| Crystal | Symmetry | Functional | Remark | ΔE relative to the P2/c configuration [meV per atom] |
|---|---|---|---|---|
| monoclinic CoNiAlSi2 | Pm, monoclinic | HSE06 | doubtful: it includes the strain energy of another functional's geometry | 2.576 |